Task: estimate the DFT (PBEsol) result for AgCuS in P4/nmm (external pressure of 4 GPa).
Answer: cell parameter a 3.858 Å, lattice constant c 5.980 Å, ρ$_{calc}$ 7.593 g/cm³, average nearest-neighbor distance 2.448 Å, shortest Ag–neighbor distance in the first coordination shell 2.526 Å and relative change in volume ΔV/V$_{0}$ -3.540 %
When AgCuS (stromeyerite, Cmcm) at ambient pressure is measured, the density is 6.26 g/cm³ (calculated from X-ray cell).